compound, space group, system, functional, remark, result
rhombohedral yttrium oxyfluoride, -, "Mn_{i} migration, charge state +2, unpaired electrons: 5", HSE06, "In r2SCAN the search met a form with two or more host atoms on other elements' sites, 2.6 eV under the path's top", 2D migration barrier in the (0 0 1) plane 3.22 eV
fcc cobalt, -, "cobalt vacancy hopping, path: the easiest", r2SCAN on a learned potential's paths, -, migration energy 1.16 eV
anatase titania, -, "titanium-vacancy-assisted migration of titanium-site strontium, charge state -6", r²SCAN, "The guest and the vacancy have formal charges of one sign, so they may repel, and be kept together only by the definition", migration barrier height along [1 0 0] 1.98 eV; upper bound to the energy barrier for migration in three dimensions 2.11 eV
monoclinic zirconium dioxide, -, "C_{i} migration, charge state -2", r²SCAN, this method missed its lab check, migration energy barrier E_m within the (1 0 0) plane 1.97 eV
4H-silicon carbide, -, "carbon-vacancy-assisted migration of carbon-site oxygen, charge state 0", RPA+ on r2SCAN's orbitals, this method missed its lab check, migration energy barrier E_m within the (0 0 1) plane 3.23 eV
fluorite-type strontium chloride, -, "chlorine vacancy hopping, charge state +1", HSE06, -, migration barrier for a nearest-neighbor hop of 3.50 Å 0.19 eV
zinc-blende aluminium phosphide, -, "aluminum vacancy hopping, ion charge: 3, path: the easiest", r2SCAN on a learned potential's paths, -, migration energy 1.73 eV
monoclinic hafnia, -, "oxygen vacancy hopping, charge state +2", RPA+ on r2SCAN's orbitals, not checked against measurements, migration barrier for a nearest-neighbor hop of 2.53 Å 0.87 eV
θ-aluminum oxide, -, "H_{i} migration, charge state -1", RPA+ on HSE06's orbitals, this method missed its lab check, E_mig for diffusion along [0 1 0] 1.36 eV
zinc-blende gallium(III) phosphide, -, "Sb_{i} migration, charge state +1", r²SCAN, -, migration energy E_m for 3D transport 1.25 eV
LaAlO3, R-3c, "Ar migration by the interstitial mechanism, rhombohedral, charge 0", HSE06, -, migration barrier for 3D percolation 0.97 eV
zinc-blende boron nitride, -, "In_{i} migration, charge state +1", RPA+ on r2SCAN's orbitals, this method missed its lab check, migration energy E_m for 3D transport 6.63 eV
ilmenite-type ZnTiO3, R-3, "Zn migration by the vacancy mechanism, charge: 2, path: the easiest", r2SCAN on a learned potential's paths, -, migration energy 0.77 eV
rock-salt magnesia, -, "F_{i} migration, charge state -1", HSE06, -, migration barrier for 3D percolation 0.80 eV
wurtzite gallium(III) nitride, -, "gallium-vacancy-assisted migration of gallium-site hafnium, charge state -2", r²SCAN, this method missed its lab check, migration energy barrier E_m within the (0 0 1) plane 2.51 eV
BeO, P63mc, "Cu migration by the interstitial mechanism, wurtzite, charge 0, unpaired electrons: 1", HSE06, -, 2D migration barrier in the (0 0 1) plane 0.76 eV
zinc-blende indium(III) phosphide, -, "Ru_{i} migration, charge state 0, unpaired electrons: 2", RPA+ on r2SCAN's orbitals, -, migration energy E_m for 3D transport 0.51 eV
rutile germania, -, "Sb_{i} migration, charge state +3", r²SCAN, -, migration barrier for 3D percolation 2.68 eV
wurtz-kesterite copper zinc silicon sulfide, -, "Cu_{i} migration, ion charge: 1, path: the easiest", r2SCAN on a learned potential's paths, -, migration energy 0.19 eV
Sr2FeTaO6, P21/c, "O migration by the vacancy mechanism, charge: -2, path: the easiest", r2SCAN+U on a learned potential's paths, -, migration energy 0.85 eV
tetradymite Bi2Te2S, -, "bismuth vacancy hopping, ion charge: 3, path: the easiest", HSE06 on a learned potential's paths, -, migration energy 1.34 eV
zinc-blende gallium(III) arsenide, -, "N_{i} migration, charge state -1", r²SCAN, -, migration energy E_m for 3D transport 1.61 eV
zinc-blende gallium antimonide, -, "O_{i} migration, charge state 0", CCSD(T) embedded in RPA+, "The region's orbitals weren't clearly set apart from the rest in both structures, so the two regions may not be alike", migration energy E_m for 3D transport 1.34 eV
fluorite-type calcium fluoride, -, "calcium-vacancy-assisted migration of calcium-site titanium, charge state 0", HSE06, -, migration barrier for 3D percolation 1.53 eV